Compound & Case & Theory & Remark & Result \\
\hline
amorphous Ga-Zn oxide (Ga:Zn = 2:1) & Ga atom (bonded to 5 O; 3.88 Å from the defect) at an O vacancy holding one H (charge +1; as H on metal; the missing O was bonded to 2 Ga and 1 Zn; nearest metals Ga at 1.7 Å, Zn at 1.8 Å, Ga at 3.0 Å, Zn at 3.3 Å and Ga at 3.5 Å) & HSE06 on r2SCAN geometries & such values missed their lab check; a learned potential made the glass & ⁷¹Ga QCC (C_Q) -8.7 MHz \\
amorphous InGaO_x (In/Ga = 2/1) & Ga atom (bonded to 5 O; 3.75 Å from the defect) at an O vacancy with one H 2.6 Å away (charge -1; as H on metal; the missing O was bonded to 2 In and 1 Ga; the metals nearest to the vacant site are In at 1.4 Å, In at 1.9 Å, Ga at 2.2 Å, In at 3.4 Å and In at 3.4 Å) & LAK on r2SCAN geometries & such values missed their lab check; a learned potential made the glass; metals trap two of the electrons, and in HSE06 such forms are almost never as stable as charge +1 & ⁷¹Ga QCC (C_Q) 27.3 MHz \\
a-Ga2O3 & Ga atom (bonded to 4 O at 1.80 to 1.90 Å) (the higher in coupling of 2 such), defect-free, melt-quenched sample 8 & r2SCAN & such values missed their lab check; a learned potential made the glass & ⁷¹Ga QCC (C_Q) 19.3 MHz; EFG asymmetry parameter η 0.80 \\
non-crystalline In–Ga–Zn oxide with [In]:[Ga]:[Zn] = 1:4:1 & Ga atom (bonded to 4 O; 3.65 Å from the defect) at an O vacancy (charge 0; the missing O was bonded to 3 Ga and 1 Zn; nearest metals Ga at 1.4 Å, Ga at 1.8 Å, Ga at 2.4 Å, Zn at 2.5 Å and Ga at 3.7 Å) & HSE06 on r2SCAN geometries & such values missed their lab check; a learned potential made the glass; the sign means little, as η is near 1 & ⁷¹Ga QCC (C_Q) 10.9 MHz \\